First-principles data

Compound; Symmetry; Case; Theory; Density of states within about 0.2 eV of the Fermi level [states/eV per atom]
CaIrGaAl (001) surface; C2/m; slab thickness = 14.2 Å; HSE06; 0.316
Hf8Sn (100) surface; I4/mmm; slab thickness = 14.2 Å; GGA-PBEsol; 1.122